Formula & Case & Method & Remark & Shortest Rh–Rh bond length [Å] & Longest Rh–Rh bond [Å] & Substrate–adsorbate bond distance d(Rh–Ti) [Å] \\
\hline
bare Rh(111) & surface Rh atom (bonded to 9 Rh, and to Ti of the adsorbate; level with the adsorbate-free surface's top heavy atom; one of 2 alike) beside the adsorbed product of the step TiCl3* → TiCl2* + Cl* (earlier: TiCl4 dissociates at its bond to Cl), coverage 1.01 per nm² & r2SCAN+rVV10 & the product may have lower forms & 2.63 & 2.79 & 2.28 \\